V8Pt, (101) surface slab, thickness ≈ 11 Å, indexed as {310} in the underlying cubic cell, Cr substituted for the outermost V by PBEsol -> mean nearest-neighbour (NN) spacing 2.431 Å, vertical distance between the top and bottom atoms 9.897 Å, nearest-neighbour distance from a substitution site to the rest of the slab 2.252 Å